HSE06 run on MnV2ZrO6 in R3 (remark: doubtful) finished: computed widest gap in the density of states around E_F = 2.158 eV
HSE03 run on tetragonal Hf2Ge in #140, (101) slab, 10.2 Å film finished: N(E) within ~0.2 eV of E_F = 0.439 states/eV per atom
optB86b-vdW run on orthorhombic MnAl6, aluminum-site gold (site 1 of 3), 1 in 24 (remark: doubtful: it includes the strain energy of another functional's geometry) finished: substitution energy E_sub = -0.2 eV
WC run on tetragonal La3Si2N3O4 in #119, neutral hydrogen interstitial, 48-atom cell, from the pure elements (remark: doubtful: it includes the strain energy of another functional's geometry) finished: defect formation energy = 1.2 eV
SevenNet-0+D3(BJ) (machine-learned potential) run on monoclinic H2MgHgO2F2 in #6 (remark: doubtful: the cell and its end members may not have kept one structure) finished: mixing enthalpy with respect to Pmn21 HMgOF and Pmn21 HHgOF = 24.22 meV atom⁻¹
vdW-DF2 run on V2O5 in P21/c, N substituting for O (site 3 of 3), 5% N finished: total magnetization of the cell = 1 μ_B, highest spin magnetic moment among all atomic sites = 0.733 μ_B
PBEsol run on tetragonal Y4ScSe4 in #87, (110) slab, 18.5 Å film finished: E_surf = 0.9 J m⁻²
r2SCAN run on orthorhombic Sc2S3 in #70, (001) slab, 10.9 Å film finished: E_surf = 0.6 J m⁻²
r2SCAN run on rhombohedral Mg2ScWO6 in #146, magnesium-site strontium (site 2 of 2), 1 in 8 finished: N(E) within ~0.4 eV of E_F = 0.540 states/eV per atom
r2SCAN run on YFe4Ge2, thin (100)-oriented layer, about 7 Å thick (remark: doubtful) finished: WF = 4.5 eV
PET-OMAD-S (machine-learned potential) run on Nb4VRu in Cmmm finished: bulk modulus B_0 = 179 GPa
r2SCAN run on orthorhombic NbPdSi in #62, (110) slab, 8.1 Å film finished: E_surf = 2.3 J m⁻²
HSE06 run on rhombohedral BaCa2Mg2In2 in #166, (11-20) slab, 10.2 Å film (remark: doubtful: it includes the strain energy of another functional's geometry) finished: E_surf = 0.7 J m⁻²
HSE06+D3(BJ) run on trigonal In3Ga5Se6S2 in #156, neutral gallium vacancy (site 5 of 5), 48-atom cell, from the pure elements (remark: doubtful: it includes the strain energy of another functional's geometry) finished: defect formation energy = 3.4 eV
r2SCAN run on monoclinic Zn8S3Te5 in #6, neutral zinc vacancy (site 1 of 8), 32-atom cell finished: average nearest-neighbor outward relaxation at the defect site = 0.033 angstrom, largest atomic shift in the host crystal = 0.251 angstrom
r²SCAN+D3(BJ) run on monoclinic In2Al2PSb3 in #6, neutral antimony vacancy (site 1 of 3), 32-atom cell, from the pure elements (remark: doubtful) finished: defect formation energy = 1.6 eV
PBEsol run on ScBiSe3 in P21/m finished: hole conductivity effective mass (directional harmonic mean) = 0.455 m_e
LDA run on monoclinic Sn5Ge7 in #3, neutral germanium vacancy (site 2 of 4), 24-atom cell finished: N(E) within ~0.4 eV of E_F = 0.246 states/eV per atom
HSE12s run on Ag2TeS in Cmc21, (100) surface, 6.7 Å film (remark: doubtful: this k-mesh is coarse for a metal) finished: E_vac − E_VBM = 5.3 eV
MACE-MPA-0 (machine-learned potential) run on trigonal Ag2Cu in #156, silver-site gold (site 6 of 6), 1 in 24 finished: substitution energy E_sub = -0.3 eV
HSE06+D3(BJ) run on monoclinic As2S5 in #15 finished: E_f = -0.1 eV/atom; vs experiment: As2S5 (amorphous): formation enthalpy -34.76 kcal/mol (298 K)
LDA run on orthorhombic Sr2AgCu3As4 in #21 finished: N(E) within ~0.4 eV of E_F = 0.340 states/eV per atom
LDA run on monoclinic Rb4Hg2O in #12, (110) slab, 8.2 Å film finished: N(E) within ~0.2 eV of E_F = 0.502 states/eV per atom
HSE06+D3(BJ) run on 6R-TaS2, sulfur-site antimony (site 1 of 4), 1 in 16 (remark: doubtful: the cells may differ in a second way, such as a distortion that only some of them made, so their differences needn't come from the stated change) finished: substitution energy E_sub = 2.1 eV